Simulation summary

r2SCAN gives Y$_{2}$Mg$_{3}$Ag$_{2}$ (C2/m) an E$_{f}$ of -0.24 eV atom⁻¹.
r²SCAN+rVV10 predicts that HgPuI$_{3}$ (P$\bar{1}$) has an E$_{f}$ of -1.02 eV atom⁻¹.
r2SCAN gives Pd$_{2}$CuAgAu$_{4}$ (P4/mmm) an E$_{f}$ of -0.10 eV atom⁻¹.
r2SCAN predicts that ScMg$_{2}$Cu$_{3}$ (P4/mmm) has an E$_{f}$ of -0.13 eV atom⁻¹.
r²SCAN+U+rVV10 predicts that Fr$_{2}$NiI$_{5}$ (I4mm) has an E$_{f}$ of -0.90 eV atom⁻¹.
r²SCAN+rVV10 gives magnesium indium selenide (P$\bar{1}$) an E$_{f}$ of -0.92 eV atom⁻¹.
r2SCAN gives CoRh$_{5}$Ir$_{4}$ (P4/mmm) an E$_{f}$ of 0.00 eV atom⁻¹.
r²SCAN+rVV10 gives KInSn$_{2}$Br$_{6}$ (C2/c) an E$_{f}$ of -1.01 eV atom⁻¹.
r2SCAN predicts that Zr$_{2}$TaCo$_{2}$ (Immm) has an E$_{f}$ of -0.15 eV atom⁻¹.
r2SCAN gives LuBe13 (Fm-3c) an E$_{f}$ of -0.19 eV atom⁻¹.
r²SCAN+rVV10 gives Sr$_{2}$HgI$_{4}$ (R$\bar{3}$m) an E$_{f}$ of -1.59 eV atom⁻¹.
r²SCAN+U+rVV10 gives Rb$_{3}$Mg$_{2}$MnCl$_{9}$ (P$\bar{3}$m1) an E$_{f}$ of -2.14 eV atom⁻¹.